Computed values

Q: What does DFT-r2SCAN give for Nb3Co2Au3 in P4mm (remark: the magnetic order is undecided)?
A: The net magnetization is 0.39 μ_B/atom.

Q: What does DFT-r2SCAN give for Sr2Sc5In3O2 in I4/mmm?
A: The net magnetization is 0.00 μ_B/atom.

Task: estimate the r²SCAN+U result for Sr3CrO5 in P4/nmm.
Answer: net magnetization 0.00 μ_B/atom

Q: What does DFT-HSE06 give for Cu2Zn3SiS6 in Cm?
A: The net magnetization is 0.00 μ_B/atom.

Q: What does DFT-r2SCAN give for Li2CuVO4 in Pmn21?
A: The net magnetization is 0.00 μ_B/atom.

Task: estimate the r²SCAN+rVV10 result for AgHf3Te6 in P-31m.
Answer: net magnetization 0.00 μ_B/atom

Q: What does PBE0 give for Na2LaAcO2N2H2 in C2/m?
A: The net magnetization is 0.00 μ_B/atom.

Q: What does DFT-r2SCAN give for Mg2Zn7InSbTeO16 in C2221?
A: The net magnetization is 0.00 μ_B/atom.